With LDA, we obtain for Mo4 S1 Se7 in P3m1, #156 (-0.5% biaxial strain in the (0001) plane) a calculated band-gap energy of 0.53 eV.
Calculations on Cd1 O3 Sn1 in C2/m, #12 (-1% biaxial strain in the (010) plane) with AM05 yield a calculated band-gap energy of 0.20 eV. Experimentally, unstrained Cd1 O3 Sn1 (perovskite) has a band gap of 3.0 eV.
Calculations on Hf1 O6 Pb2 Ti1 in Pmm2, #25 (+1% biaxial strain in the (100) plane, other dimensions held) with PBEsol yield a calculated band-gap energy of 2.28 eV.
With HSEsol, we obtain for perovskite KMgH3 (+1.5% biaxial strain in the (001) plane) a calculated band-gap energy of 3.37 eV.